Calculations on Ru2Rh4In5Ga (I4mm) (+2% uniaxial strain along [110]) with PET-MAD-S 1.6 (machine-learned potential) yield a strain energy of 2.653 meV/atom and a uniaxial stress σ (positive in tension) of 2.586 GPa.
Calculations on orthorhombic perovskite lanthanum yttriate (under biaxial strain of +1.2% in the (001) plane) with r²SCAN yield a strain energy of 3.114 meV/atom and a mean in-plane stress (negative in compression) of 2.689 GPa.
Calculations on ZnMoN2 (P63/mmc) (-0.75% biaxial strain in the (10-10) plane) with PET-MAD-S 1.6+D3(BJ) (machine-learned potential) yield a strain energy of 2.088 meV/atom and a mean in-plane stress (negative in compression) of -4.623 GPa.
With SevenNet-l3i5+D3(BJ) (machine-learned potential), we obtain for K4InI3Br2 (C2/m) (uniaxial [010] strain of +2%) a strain energy of 1.555 meV/atom and a uniaxial stress σ (positive in tension) of 0.602 GPa.
Calculations on ordered Cd0.5Zn0.5Se (R3m) (under biaxial strain of +1% in the (0001) plane) with r²SCAN yield a strain energy of 1.418 meV/atom and a mean in-plane stress (negative in compression) of 0.972 GPa.
With PET-OMat-S (machine-learned potential), we obtain for half-Heusler NbIrGe (uniaxial [111] strain of -1.5%) a strain energy of 2.799 meV/atom and a uniaxial stress σ (positive in tension) of -3.331 GPa.
With DFT-LDA, we obtain for Sc2SiGeSe6 (R3) (-1.5% biaxial strain in the (0001) plane) a strain energy of 4.034 meV/atom and a mean in-plane stress (negative in compression) of -1.860 GPa.
Calculations on Ga3AlN3P (R3m) (+2% biaxial strain in the (0001) plane) with r²SCAN yield a strain energy of 11.55 meV/atom and a mean in-plane stress (negative in compression) of 6.864 GPa.